First-principles data

crystal	space group	system	method	result
Os2MnCoSn8	P4212	2 + 2 superlattice	PBEsol+DMFT	max. long-lived d moment (PM state) 2.922 Bohr magnetons; largest instantaneous d-shell magnetic moment 3.187 Bohr magnetons
MgSnPAs	Cc, monoclinic	-	PBEsol	ΔE_f -0.28 eV atom⁻¹